crystal & theory & C-O bond length [Å] & O-H bond length [Å] & C-C bond length [Å] & C-H bond length [Å] \\
\hline
gaseous phenol & ωB97X-D3(BJ) & 1.370 & 0.964 & 1.398 & 1.095 \\